Simulation summary

With AM05, we obtain for the point defect $\mathrm{N_{O}}$ (site 4 of 6) in W$_{3}$MoO$_{12}$ (space group P4, No. 75) (8.33% N) a total magnetization of the cell of 1.007 Bohr magnetons and a maximum site-projected spin moment of 0.497 Bohr magnetons.
With DFT (r2SCAN), we obtain for the point defect $\mathrm{In_{Sn}}$ (site 2 of 2) in HgZn$_{2}$Sn$_{3}$P$_{6}$ (space group P$\bar{4}$m2, No. 115) (1 in 6) (remark: doubtful) a total magnetization of the cell of 0.009 Bohr magnetons and a maximum site-projected spin moment of 0.001 Bohr magnetons.